DFT results

When NZr3(010) surface (Cmme) (outermost layer 2 Zr, subsurface Zr2N and, on the other side, outermost layer Zr2N, subsurface Zr2N) is calculated with DFT-r2SCAN, the average surface energy of the two slab faces is 1.63 J/m² and the mean surface stress (f_xx + f_yy)/2 (tension positive) is 2.3 N/m.
We ran DFT-r2SCAN on the (100) surface of Sr2Ir3CuGa4 (P-4m2) (ending in SrIrCuGa2 over SrIr2Ga2 and, on the other side, ending in SrIr2Ga2 over SrIrCuGa2) and found that its average surface energy of the two slab faces is 1.12 J/m² and its mean surface stress (f_xx + f_yy)/2 (tension positive) is 0.8 N/m.
We ran DFT-r2SCAN on Ba3CaZn2(001) surface (P4mm) (outermost layer Ba, subsurface Zn and, on the other side, outermost layer Ba, subsurface Zn, Ba and Ca) and found that its average surface energy of the two slab faces is 0.27 J/m², its cleavage energy E_cl is 33.8 meV/Å^2 and its mean surface stress (f_xx + f_yy)/2 (tension positive) is 0.3 N/m.
We ran DFT-r2SCAN on RuScSi(11-21) surface (P-62m) (outermost layer 2 Si, subsurface 2 Sc and, on the other side, outermost layer RuSi, subsurface Sc) and found that its average surface energy of the two slab faces is 2.06 J/m² and its mean surface stress (f_xx + f_yy)/2 (tension positive) is 1.7 N/m.
We ran DFT-r2SCAN on Al13Fe3(10-11) surface (R3c) (outermost layer Al, subsurface FeAl3 and, on the other side, outermost layer 3 Al, subsurface Fe) and found that its average surface energy of the two slab faces is 1.39 J/m² and its mean surface stress (f_xx + f_yy)/2 (tension positive) is 2.3 N/m.
When the (100) surface of NiMn4O8 (C2/m) (ending in 2 O over Mn and, on the other side, ending in O over NiMn2O2) is calculated with r²SCAN+U, the average surface energy of the two slab faces is 0.83 J/m², the height of occupied surface states above the valence-band maximum (VBM) is 0.57 eV and the mean surface stress (f_xx + f_yy)/2 (tension positive) is 0.7 N/m.
When PbSnTe2(10-14) surface (R3m) (outermost layer Te, subsurface Pb and, on the other side, outermost layer Te, subsurface Sn) is calculated with r²SCAN+rVV10, the average surface energy of the two slab faces is 0.47 J/m² and the mean surface stress (f_xx + f_yy)/2 (tension positive) is 0.5 N/m.
We ran DFT-r2SCAN on HoOs2Si2(101) surface (I4/mmm) (outermost layer Ho, subsurface Os and, on the other side, outermost layer Os, subsurface Si) and found that its average surface energy of the two slab faces is 2.63 J/m² and its mean surface stress (f_xx + f_yy)/2 (tension positive) is 1.1 N/m.
When the (001) surface of NdRh2P2 (P4/nmm) (ending in Nd over Rh and, on the other side, ending in P over 2 Rh) is calculated with DFT-r2SCAN, the average surface energy of the two slab faces is 1.69 J/m² and the mean surface stress (f_xx + f_yy)/2 (tension positive) is -0.8 N/m.
We ran DFT-r2SCAN on Ag2Ba6N(001) surface (P21/c) (outermost layer Ba, subsurface 2 Ag and, on the other side, outermost layer 2 Ba, subsurface N, 2 Ba, Ba, 2 Ag, Ba and 2 Ba) and found that its average surface energy of the two slab faces is 0.38 J/m² and its mean surface stress (f_xx + f_yy)/2 (tension positive) is 0.3 N/m.
When MnSe2Zr6(0001) surface (P-62m) (outermost layer Zr3Mn, subsurface Zr3Se2 and, on the other side, outermost layer Zr3Se2, subsurface Zr3Mn) is calculated with DFT-r2SCAN, the average surface energy of the two slab faces is 1.58 J/m² and the mean surface stress (f_xx + f_yy)/2 (tension positive) is 1.2 N/m.
When Li2Sn5(210) surface (P4/mbm) (outermost layer Li, subsurface LiSn and, on the other side, outermost layer 2 Sn, subsurface Sn) is calculated with DFT-r2SCAN, the average surface energy of the two slab faces is 0.47 J/m² and the mean surface stress (f_xx + f_yy)/2 (tension positive) is 0.7 N/m.